MACE-MPA-0 (machine-learned potential) predicts that the (010) surface of SnS (space group Pnma) (4.0 Å film) has a γ_surf of 0.20 J m⁻².
GGA-PBE gives a (010)-oriented surface of Ge4SSnTe4 (space group Cm, No. 8) (4.2 Å film) a γ_surf of 0.16 J m⁻².
r2SCAN meta-GGA gives a (110)-oriented surface of CCr2NNb2 (space group P4mm, No. 99) (4.3 Å film) (remark: doubtful) a γ_surf of 2.14 J m⁻².
GGA-PBE predicts that a (11-20)-oriented surface of AlGaN2 (space group P3m1, No. 156) (9.4 Å film) (remark: doubtful: it includes the strain energy of another functional's geometry) has a γ_surf of 2.01 J m⁻².
PET-OMAD-S (machine-learned potential) gives the (11-20) surface of ZrTiGe2 (space group R-3m) (7.6 Å film) a γ_surf of 1.88 J m⁻².
GGA-PBEsol gives a (100)-oriented surface of tetragonal zirconium oxide (9.0 Å film) (remark: doubtful: it includes the strain energy of another functional's geometry) a γ_surf of 1.51 J m⁻². In experiments on ZrO2 (tetragonal, P42/nmc), the mean surface energy is 0.9 J/m² (powder, nanostructure, surface enthalpy, nanocrystalline, area from XRD crystallite size, oxide melt solution calorimetry).
GGA-PBEsol gives a (001)-oriented surface of Al4O8Si (space group C2/m, No. 12) (22.1 Å film) a γ_surf of 1.89 J m⁻².
DFT-LDA gives a (001)-oriented surface of BaNiS2 (space group P4/nmm, No. 129) (8.8 Å film) a γ_surf of 0.40 J m⁻².
r2SCAN meta-GGA gives a (10-10)-oriented surface of α-ditantalum carbide (space group P-3m1, No. 164) (16.1 Å film) a γ_surf of 3.92 J m⁻².
PET-OMat-S+D3(BJ) (machine-learned potential) predicts that a (11-20)-oriented surface of Al5As2P3 (space group R3m, No. 160) (7.9 Å film) has a γ_surf of 1.04 J m⁻².
PET-OMAD-S (machine-learned potential) gives a (010)-oriented surface of Mo4Ti (space group Fmmm, No. 69) (6.8 Å film) a γ_surf of 2.79 J m⁻².
r2SCAN meta-GGA gives a (100)-oriented surface of NbTa5 (space group P2/m, No. 10) (8.5 Å film) (remark: doubtful: it includes the strain energy of another functional's geometry) a γ_surf of 2.89 J m⁻².
LDA (VWN) gives a (110)-oriented surface of fcc copper (6.3 Å film) (remark: doubtful: it includes the strain energy of another functional's geometry) a γ_surf of 2.10 J m⁻². As measured, Cu (Fm-3m) has a mean surface energy of 1.78 J/m².
PET-MAD-S 1.6 (machine-learned potential) gives a (11-20)-oriented surface of Pb2SSe (space group R-3m, No. 166) (6.4 Å film) a γ_surf of 0.61 J m⁻².
MEAM (force field) gives a (10-10)-oriented surface of hcp platinum (12.0 Å film) a γ_surf of 1.66 J m⁻². Experimentally, Pt (Fm-3m) has a mean surface energy of 2.28 J/m² (solid at melting point).
GGA-PBE predicts that the (010) surface of TiMo2 (space group P21/m) (6.6 Å film) (remark: doubtful: it includes the strain energy of another functional's geometry) has a γ_surf of 2.60 J m⁻².
DFT-LDA gives a (11-20)-oriented surface of aluminium oxide (Al2O3) (space group R3m, No. 160) (6.0 Å film) (remark: doubtful: it includes the strain energy of another functional's geometry) a γ_surf of 1.77 J m⁻². In experiments on Al2O3 (phase not stated), the mean surface energy is 0.905 J/m² (polycrystal).
r2SCAN meta-GGA predicts that a (10-11)-oriented surface of As3Sn4 (space group R-3m, No. 166) (7.0 Å film) (remark: doubtful: it includes the strain energy of another functional's geometry) has a γ_surf of 0.50 J m⁻².
rev-vdW-DF2 predicts that a (11-20)-oriented surface of α-molybdenum diboride (space group P6/mmm, No. 191) (13.6 Å film) (remark: doubtful: it includes the strain energy of another functional's geometry) has a γ_surf of 2.58 J m⁻².
MACE-MPA-0+D3(BJ) (machine-learned potential) predicts that a (11-20)-oriented surface of indium gallium zinc oxide (InGaZnO4) (space group R3m, No. 160) (8.2 Å film) has a γ_surf of 1.31 J m⁻².
DFT-LDA predicts that a (110)-oriented surface of AlInN5Sc3 (space group I4mm, No. 107) (8.8 Å film) has a γ_surf of 1.18 J m⁻².
GGA-PBE gives a (010)-oriented surface of AlAu (space group P21/m, No. 11) (3.5 Å film) a γ_surf of 0.88 J m⁻².
CHGNet 0.3.0 (machine-learned potential) gives a (11-20)-oriented surface of AlGaP2 (space group P3m1, No. 156) (11.5 Å film) a γ_surf of 0.44 J m⁻².
PET-OMAD-S (machine-learned potential) predicts that the (001) surface of TiTa2Si6 (space group C222) (13.1 Å film) has a γ_surf of 2.35 J m⁻².